{"formula": "LuTeH", "sg": "P-6m2", "xc": "PET-OMAD-S (machine-learned potential)", "shear modulus (Hill average) [GPa]": 42.69, "Young's modulus (Hill average) [GPa]": 105.9, "elastic constant C11 [GPa]": 116.1, "elastic constant C12 [GPa]": 56.94, "elastic constant C13 [GPa]": 36.74, "elastic constant C33 [GPa]": 119.7}
{"formula": "HfAu2Al", "sg": "P63/mmc", "xc": "MACE-MPA-0 (machine-learned potential)", "shear modulus (Hill average) [GPa]": 57.47, "Young's modulus (Hill average) [GPa]": 152.0, "elastic constant C11 [GPa]": 218.5, "elastic constant C12 [GPa]": 113.7, "elastic constant C13 [GPa]": 81.35, "elastic constant C33 [GPa]": 298.4}
{"formula": "NiAuSn4", "sg": "P4/mmm", "xc": "PET-OMat-S (machine-learned potential)", "shear modulus (Hill average) [GPa]": 12.63, "Young's modulus (Hill average) [GPa]": 35.67, "elastic constant C11 [GPa]": 88.66, "elastic constant C12 [GPa]": 63.89, "elastic constant C13 [GPa]": 53.09, "elastic constant C33 [GPa]": 93.46}
{"formula": "LaYO3 (lanthanum yttrium oxide)", "sg": "R-3", "xc": "HSE06", "shear modulus (Hill average) [GPa]": 51.77, "Young's modulus (Hill average) [GPa]": 136.8, "elastic constant C11 [GPa]": 235.1, "elastic constant C12 [GPa]": 123.7, "elastic constant C13 [GPa]": 83.82, "elastic constant C33 [GPa]": 147.4}
{"formula": "ScBi3O6", "sg": "P2_1/c", "xc": "SevenNet-l3i5 (machine-learned potential)", "shear modulus (Hill average) [GPa]": 47.39, "Young's modulus (Hill average) [GPa]": 125.2, "Poisson's ratio (Hill average)": 0.321, "longitudinal speed of sound in a polycrystal [km/s]": 4.583, "transverse speed of sound in a polycrystal [km/s]": 2.354, "elastic Debye temperature [K]": 318.9}
{"formula": "BaCuAgO2", "sg": "C2/c", "xc": "SevenNet-0 (machine-learned potential)", "shear modulus (Hill average) [GPa]": 22.33, "Young's modulus (Hill average) [GPa]": 59.59, "highest zone-centre vibration of the computed cell [cm⁻¹]": 562.0, "energy of mixing from BaAg2O2 and BaCu2O2 in the I41/amd structure [meV/atom]": -1.723, "Poisson's ratio (Hill average)": 0.334, "longitudinal speed of sound in a polycrystal [km/s]": 3.813}
{"formula": "CsKS", "sg": "P4/nmm", "xc": "PET-MAD-S 1.6+D3(BJ) (machine-learned potential)", "shear modulus (Hill average) [GPa]": 8.55, "Young's modulus (Hill average) [GPa]": 22.22, "elastic constant C11 [GPa]": 32.24, "elastic constant C12 [GPa]": 6.67, "elastic constant C13 [GPa]": 14.63, "elastic constant C33 [GPa]": 31.52}
{"formula": "TaWN", "sg": "P31m", "xc": "MACE-MPA-0 (machine-learned potential)", "shear modulus (Hill average) [GPa]": 100.2, "Young's modulus (Hill average) [GPa]": 267.2, "elastic constant C11 [GPa]": 382.2, "elastic constant C12 [GPa]": 184.3, "elastic constant C13 [GPa]": 220.2, "elastic constant C33 [GPa]": 393.6}
{"formula": "FrAt", "sg": "Pm-3m", "xc": "PBEsol", "shear modulus (Hill average) [GPa]": 7.25, "Young's modulus (Hill average) [GPa]": 18.10, "elastic constant C11 [GPa]": 21.79, "elastic constant C12 [GPa]": 7.11, "elastic constant C44 [GPa]": 7.18}
{"formula": "Cs3H2F", "sg": "Immm", "xc": "PBEsol", "shear modulus (Hill average) [GPa]": 8.57, "Young's modulus (Hill average) [GPa]": 21.32, "Poisson's ratio (Hill average)": 0.243, "longitudinal speed of sound in a polycrystal [km/s]": 2.505, "transverse speed of sound in a polycrystal [km/s]": 1.459, "elastic Debye temperature [K]": 157.1}
{"formula": "HgAsP", "sg": "P3m1", "xc": "PET-MAD-S 1.6 (machine-learned potential)", "shear modulus (Hill average) [GPa]": 8.89, "Young's modulus (Hill average) [GPa]": 23.65, "elastic constant C11 [GPa]": 76.62, "elastic constant C12 [GPa]": 23.77, "elastic constant C13 [GPa]": 14.70, "elastic constant C33 [GPa]": 15.88}
{"formula": "TiAgIn", "sg": "C2/m", "xc": "PET-OMat-S (machine-learned potential)", "shear modulus (Hill average) [GPa]": 32.73, "Young's modulus (Hill average) [GPa]": 87.14, "Poisson's ratio (Hill average)": 0.331, "longitudinal speed of sound in a polycrystal [km/s]": 4.057, "transverse speed of sound in a polycrystal [km/s]": 2.038, "elastic Debye temperature [K]": 255.0}